Simulation summary

Formula  Symmetry  System  Theory  Remark  Result
amorphous In-Zn mixed oxide with a molar In-to-Zn ratio of 1:1  -  O atom (bonded to 3 In; to 3 In and 1 Zn without the defect; 2.59 Å from the defect) at an O vacancy (charge +2; the missing O was bonded to 1 In and 2 Zn; nearest metals Zn at 2.1 Å, Zn at 2.1 Å, In at 2.5 Å, In at 3.4 Å and Zn at 3.5 Å)  LAK on r²SCAN geometries  such values missed their lab check; a learned potential made the glass  ¹⁷O quadrupole coupling constant (C_Q) 5.20 MHz
amorphous Ga-Zn mixed oxide with a molar Ga-to-Zn ratio of 2:1  -  O atom (bonded to 2 Ga and 1 Zn; 2.74 Å from the defect) at an O vacancy (charge 0; the missing O was bonded to 3 Ga; nearest metals Ga at 1.4 Å, Ga at 1.6 Å, Ga at 2.0 Å, Zn at 3.4 Å and Ga at 3.5 Å)  HSE06 on r²SCAN geometries  such values missed their lab check; a learned potential made the glass  ¹⁷O quadrupole coupling constant (C_Q) 5.08 MHz
gas-phase dissociative electron attachment e⁻ + Hf(OMe)4(thf) → Hf(OMe)3(thf)⁻ (as loosely held pieces) + OCH3  -  thf: tetrahydrofuran  r²SCAN-D4//ωB97X-D3(BJ)  not checked against measurements  thermodynamic threshold (T = 0 K) 4.87 eV
hydroxylated rutile SnO2(110), with 4.7 terminal OH and 4.7 bridging OH per nm²  -  ordered monolayer of the aminosilane C10H17NSi (O-H* + R-SiMe2(NMe2) → O-SiMe2R* + HNMe2, R = phenyl), 2.33 molecules per nm², 1 per cell  BEEF-vdW on rev-vdW-DF2 geometries  this kind of calculation missed its lab check; sensitive to the slab's thickness; such changes were mostly too negative  work function shift relative to the uncoated surface, from the vacuum potential step in the absence of band bending -0.30 eV
elementary step SiH$_{4}$* → SiH$_{3}$* + H* on the Si termination of NiSi$_{2}$(111) at 7.8 nm⁻² Cl precoverage  -  surface cell area 1.15 nm²  harmonic transition-state theory on rev-vdW-DF2  this method missed its lab check on clean surfaces' barriers; the surface itself rearranges; the layer rearranges into a higher form than its reference, and a lower one may exist  log10 of the rate constant of the forward reaction in s⁻¹ at 200 °C -7.6; log10 of the rate constant of the forward reaction in s⁻¹ at 300 °C -4.4; log10 of the rate constant of the forward reaction in s⁻¹ at 400 °C -2.1; lg(k$_{rev}$/s⁻¹) at 300 °C, site-normalised, unit coverages 7.1; log₁₀ of the reaction probability per gas-surface collision at 300 °C, without blocking by the layer -16.6
aqueous cleavage of the Si-O bond of Si(OH)2-O in the ring Si(OH)2O(SiH2O) (a cluster model of strained SiO2) by F⁻ with NH4⁺  -  3 extra explicit H2O, [preassociated etchant] = 1 M, associative mechanism  ωB97M-V/SMD//B3LYP-D4  this method missed its lab check  Gibbs free energy of the reactant complex relative to the separated reactants at 25 °C 9.6 kJ/mol; ΔG of TS1 for Si-F bond formation at 25 °C with respect to the separate reactants 19.1 kJ/mol; Gibbs free energy of the intermediate (adduct) relative to the separated reactants at 25 °C -33.2 kJ/mol; relative free energy of TS2 at 25 °C (Si-O cleavage, separated reactants taken as zero) -28.1 kJ/mol; free energy of the product complex with respect to the isolated reactants at 25 °C -78.4 kJ/mol
rutile germania  -  Sb at the Ge position adjacent to the Ge vacancy (Sb$_{\mathrm{Ge}}$–V$_{\mathrm{Ge}}$), charge -3, atom: Sb with 6 O at 1.86 to 2.05 Å, part of the defect  PBEsol ΔSCF on r²SCAN geometries  such values missed their lab check, which had only other elements  Sb 3d core-level shift with respect to Sb_Ge in the +1 charge state -1.75 eV
In-Ga-Zn oxide (amorphous, 2:1:3 metal atomic ratio)  -  O atom (of a hydroxyl; neighbours Zn at 2.03 Å (which has 3 O), Zn at 2.10 Å (3 O), Zn at 2.10 Å (4 O); H at 1.010 Å; 1.01 Å from the defect) at interstitial H (charge -1; as a hydroxyl; nearest metals Zn at 2.5 Å, Ga at 2.7 Å, Zn at 2.7 Å, In at 2.9 Å and In at 2.9 Å)  r²SCAN ΔSCF  a learned potential made the glass; it may ionize in a larger cell; metals trap two of the electrons, and in HSE06 such forms are almost never as stable as charge +1; includes a lasting rearrangement of the glass; without the cell's charged background, about 0.2 eV higher per unit of positive charge  ΔE$_{B}$(O 1s) with respect to the pristine-film O average 0.61 eV
third transition state in the aqueous cleavage of the Si-O bond of Si(OH)3-OGe(OH)3 (a cluster model of SiGe's oxide) by HF with HCl  -  3 further explicit waters, etchant at 1 mol/L, its parts already together, associative path; at this point: Si-O breaks  ωB97M-V/SMD//B3LYP-D4  -  Si-O Wiberg bond order (bond to the leaving group) 0.20; IAO net charge q(Si) of the central atom 1.98 e; IAO charge on the leaving O -0.82 e
Nb in place of one Ir atom in the top plane of the Ir(100) surface  -  -  RPBE on rescaled rev-vdW-DF2 geometries  the same calculation in rev-vdW-DF2 missed its lab check on pure metals; the real surface reconstructs, unlike this one  E$_{f}$(Nb_Ir) with respect to solid Nb and Ir -1.55 eV; energy change on moving the impurity to this site from an equivalent site 3.8 Å below the surface 0.17 eV
alpha-cristobalite SiO$_{2}$ (101) surface, single silanol coverage 4.9 /nm²  -  reaction O-VCl3* + NH3 → O-VCl2(NH2)* + HCl (co-reactant's ligand exchange; following O-H* + VCl4 → O-VCl3* + HCl; the grafted V is bonded to one O and one OH of the surface), 1.63 nm² surface cell  r²SCAN+rVV10  -  r(V-N), bond formed, in the product geometry 1.80 Å; r(H-O), bond formed, in the product geometry 0.97 Å
Si(100)-2×1 surface saturated with H–Si–Si–OH dimers, all oriented the same way within a row  -  C atom (in C16H41HfN4; bonded to 2 H, N and C; one of 8 alike) of reacted Hf(NEt2)4 (turned into C16H41HfN4 (with H from the slab, on O)), at a coverage of 0.42/nm²  HSE06 ΔSCF on r²SCAN+rVV10 geometries  its lab check passed, but had no case like this; the surface is metastable, as it has a lower form; other products may be lower  BE(C 1s) relative to E$_{vac}$ of the surface prior to adsorption (single-line experimental calibration) 290.01 eV
amorphous In-Ga-Zn oxide (In:Ga:Zn = 2:2:1)  -  O atom (neighbours In at 2.04 Å (which has 5 O), In at 2.09 Å (5 O), Zn at 2.31 Å (6 O), In at 2.37 Å (6 O)), defect-free, quenched sample 6, 1 eV broadening, energy scale calibrated to ZnO's measured peak  LAK with a full core hole on r²SCAN geometries  not checked against measurements; a learned potential made the glass  maximum cross-section σ$_{max}$ of the 1st of 4 O K-edge absorption peaks 0.72 Mb; O K-edge absorption cross section at the 2nd of 4 peaks 0.74 Mb; O K-edge NEXAFS cross section at the 3rd of 4 maxima 0.65 Mb; absolute height of the 4th of 4 oxygen K-edge XAS peaks 0.43 Mb
Bi_3 supported on β-Si$_{3}$N$_{4}$ (10$\bar{1}$0) with 4.5 NH$_{2}$ per nm² and 4.5 NH per nm²  -  lowest-energy isomer identified, without surface reaction  r²SCAN+rVV10  this method missed its lab check; may include a change of the surface itself  adatom detachment energy (one atom, final state an isolated adatom) 2.18 eV
GaAs (gallium arsenide)  -  Cu at the Ga position adjacent to the As vacancy (Cu$_{\mathrm{Ga}}$–V$_{\mathrm{As}}$), charge +1, atom: As with 1 Cu at 2.30 Å and 3 Ga at 2.41 to 2.44 Å, 2.3 Å from the defect  r²SCAN ΔSCF  such values missed their lab check; one k-point can split like atoms by about 0.3 eV  change in arsenic 3d binding energy from its perfect-crystal value -0.29 eV; initial-state As 3d binding-energy shift with respect to the pristine crystal -0.31 eV; screening contribution to the As 3d binding-energy shift with respect to the pristine crystal 0.02 eV
AlAs (aluminum arsenide)  -  aluminum monovacancy (V_Al), charge state -3  PBEsol (partly with r²SCAN force constants) + T-matrix  not checked against measurements; the defect's scattering is probably a little low; a charged defect's resonance can depend on the cell's size; the change in the bonds probably reaches beyond the atoms calculated; a lower structure may have been missed; this charge state may not be the stable one  frequency of the lowest phonon-scattering resonance, sharp or broad, determined from scattering phase shifts 3.2 THz
tungsten (110) after deposition of 14.2 F per nm² onto the bare surface  -  one impact of a neutral 25 eV Ar atom, normal incidence, trajectory passing 1.68 Å from a F atom 1.6 Å above the top and 1.37 Å from a F atom 1.3 Å above the top, slab at 0 K, depth measured down from the host's highest atom, negative above it  r²SCAN molecular dynamics  one trajectory, not a mean  slab KE at t = 1.2 fs 0.00 eV; slab KE at t = 7.1 fs 0.00 eV; slab KE at t = 13 fs 0.03 eV; slab KE at t = 19.1 fs 0.76 eV; slab KE at t = 27.1 fs 6.40 eV; slab KE at t = 38.5 fs 3.81 eV
amorphous In-Zn oxide (In:Zn = 1:2)  -  O atom (bonded to 4 In; 3.83 Å from the defect) at an O vacancy with one H 2.9 Å away (charge -1; as H on metal; the missing O was bonded to 1 In and 3 Zn; the metals nearest to the vacant site are Zn at 1.5 Å, Zn at 1.6 Å, Zn at 1.9 Å, In at 2.7 Å and In at 2.9 Å)  LAK on r²SCAN geometries  such values missed their lab check; a learned potential made the glass; metals trap two of the electrons, and in HSE06 such forms are almost never as stable as charge +1  ¹⁷O quadrupole coupling constant (C_Q) -0.77 MHz
gas-phase reaction of Rh(hfac)(CO) with CH$_{3}$CH$_{2}$I to give Rh(C$_{2}$H$_{5}$)(hfac)I(CO)  -  hfac: hexafluoroacetylacetonate  PBE0-D3(BJ)//ωB97X-D3(BJ)  the same calculation in ωB97M-V missed its lab check on activation energies; backside and radical paths weren't searched  enthalpic barrier at 298 K from infinitely separated reactants along the singlet reaction path -52.0 kJ/mol
amorphous In-Ga mixed oxide with a molar In-to-Ga ratio of 1:5  -  O atom (bonded to 3 Ga; 2.65 Å from the defect) at interstitial H (charge -1; as H on metal; nearest metals Ga at 1.5 Å, Ga at 3.0 Å, Ga at 3.0 Å, Ga at 3.2 Å and Ga at 3.3 Å)  r2SCAN meta-GGA  such values missed their lab check; a learned potential made the glass; usually not the lowest form at this charge  ¹⁷O quadrupole coupling constant (C_Q) 5.61 MHz; quadrupole asymmetry parameter η 0.52
GaN (gallium nitride)  -  Sc at the Ga position adjacent to the Ga vacancy (Sc$_{\mathrm{Ga}}$–V$_{\mathrm{Ga}}$), charge 0, spin 3/2, about Cs symmetry, nucleus: Ga with 4 N at 1.92 to 1.94 Å, 3.9 Å from the atom with the most spin, mean of 2 alike  DD-PBE0 on HSE06 geometries  the isotropic part lacks core polarization  isotropic hyperfine parameter a(⁶⁹Ga) -31.0 MHz; ⁶⁹Ga anisotropic hyperfine parameter b (A∥ = a + 2b) -0.35 MHz
hydroxylated m-HfO$_{2}$($\bar{1}$11) with 2.3 terminal OH, 2.3 bridging OH and 2.3 H$_{2}$O per nm²  -  surface O atom (bonded to Hf, and to Si of the adsorbate; accepting an H bond from O; 0.3 Å below the adsorbate-free surface's top heavy atom) beside the adsorbed product of the step O-H* + SiH2(NEt2)2 → O-SiH2(NEt2)* + HNEt2, at a coverage of 0.76/nm²  HSE06 ΔSCF on r²SCAN+rVV10 geometries  its lab check passed, but had no case like this; the product may have lower forms  BE(O 1s) relative to E$_{vac}$ of the surface prior to adsorption (single-line experimental calibration) 535.51 eV; O 1s relative binding energy (substrate line set to zero) 0.78 eV
cubic indium(III) oxide  -  N at the O position (N$_{\mathrm{O}}$), spin magnetic moments of 1 and 0 μB in charge states 0 and -1, respectively  HISS  such values missed their lab check  E$_{opt}$ (vertical), electron photoionization to the conduction band from charge -1 2.13 eV
the gas-phase dissociation Hf(OMe)4(py) → Hf(OMe)4 + pyridine  -  py: pyridine  PBE0-D3(BJ)//ωB97X-D3(BJ)  not checked against measurements  D_0 0.62 eV
corundum (aluminum oxide)  -  W interstitial defect (W$_{\mathrm{i}}$), spin magnetic moments of 1 and 0 μB in charge states +5 and +4, respectively  HISS  one charge is never the lowest (negative U); the same atoms are lower as another defect; it has rearranged away from the named sites; a lower electronic state was found; an unsure charge correction; one vibration describes it poorly; such values missed their lab check  Huang–Rhys factor in charge state +5, starting from the geometry of charge state +4 43; effective phonon energy ħΩ in charge state +5, along the +5/+4 configuration coordinate 42 meV; Huang–Rhys factor in charge state +4, starting from the geometry of charge state +5 31; effective phonon energy ħΩ in charge state +4, along the +5/+4 configuration coordinate 46 meV; spectral width of the emission at T = 0 K (e⁻ capture, initial q = +5) 0.53 eV; photoluminescence linewidth at 0 K for recombination of a valence-band hole with the defect in charge state +4 0.61 eV
TaSi2  P6222  Rh migration by the vacancy mechanism, on Ta's site, paired with a vacancy of Ta  RPBE on r²SCAN geometries  not checked against measurements  E$_{b}$(solute–vacancy), with E$_{b}$ > 0 for attraction 0.23 eV
MoN  Pnma  Cr migration by the vacancy mechanism, on Mo's site, paired with a vacancy of Mo, axes b < c < a  r2SCAN meta-GGA  not checked against measurements; the perfect host can distort, which makes this less sure; activation energies built on it missed their lab check  E$_{m}$ along [010] 2.54 eV; in-plane (100) migration barrier, upper bound 2.65 eV; upper bound on the barrier to 3D long-range migration, E$_{m}$ 3.11 eV; highest transition-state energy among the impurity hops, referenced to the ground-state impurity–vacancy complex 1.91 eV
AuAl2  Fm-3m  Sn migration by the vacancy mechanism, on Al's site, paired with a vacancy of Al, rich limits set by the pure elements or spontaneous vacancies, ignoring other compounds  optB86b-vdW on r²SCAN geometries  the same calculation in r2SCAN missed its lab check; diffusion in real samples may be far faster  activation energy of diffusion with equilibrium vacancies, Au-rich 1.64 eV; activation energy of diffusion with equilibrium vacancies, Al-rich 2.31 eV
unsupported 8-cation-layer Hf$_{0.5}$Zr$_{0.5}$O$_{2}$ (110) slab cleaved from the monoclinic P21/c phase  -  Hf/Zr in alternate layers, double-sided adsorption, 1 HF per side, cell area 38 Å²  r²SCAN+rVV10  not checked against measurements; sensitive to the arrangement of H  mean bond length of F bound to 1 cation (at the face with the higher vacuum level) 1.94 Å; mean Bader charge of F bound to 1 cation (at the face with the higher vacuum level) -0.73 e; avg. O bond length (O CN = 3, higher-E$_{vac}$ side) 2.10 Å; average Bader charge of 3-fold cation-coordinated oxygen at the higher-vacuum-level surface -1.30 e; average bond length of OH bonded to 2 cations on the surface with the higher vacuum level 2.15 Å; mean q$_{Bader}$ of OH bound to 2 cations (face with higher E$_{vac}$) -0.68 e
reaction Si$_{3}$H$_{8}$* → SiH$_{3}$SiH$_{2}$* + SiH$_{3}$* on Ni/Si-terminated NiSi(111) precovered with 6.9 Cl per nm²  -  surface cell area 1.16 nm²  RPBE//rev-vdW-DF2  an adsorbed state may be short-lived; the reactant is unbound in this method, so this means little  activation energy from the adsorbed reactant 2.59 eV
amorphous In-Ga mixed oxide with a molar In-to-Ga ratio of 1:2  -  O atom (neighbours Ga at 2.05 Å (which has 5 O), In at 2.13 Å (4 O), Ga at 2.14 Å (6 O), In at 2.17 Å (6 O)), sample 1, generated by quenching, no defect introduced, smeared by 1 eV, energy axis anchored to the peak position measured for ZnO  LAK with a full core hole on r²SCAN geometries  not checked against measurements; a learned potential made the glass  maximum cross-section σ$_{max}$ of the 1st of 2 O K-edge absorption peaks 0.88 Mb; O K-edge absorption cross section at the 2nd of 2 peaks 0.83 Mb
the reaction CCHCHCHC* → CCHCHCC* + H* on Al-terminated D023-ZrAl3(110)  -  -  harmonic transition-state theory on optB88-vdW//rev-vdW-DF2  the same calculation in rev-vdW-DF2 missed its lab check on barriers  log10 of the rate constant of the forward reaction in s⁻¹ at 200 °C 3.3; log10 of the rate constant of the forward reaction in s⁻¹ at 300 °C 5.0; log10 of the rate constant of the forward reaction in s⁻¹ at 400 °C 6.2; lg(k$_{rev}$/s⁻¹) at 300 °C, site-normalised, unit coverages 5.3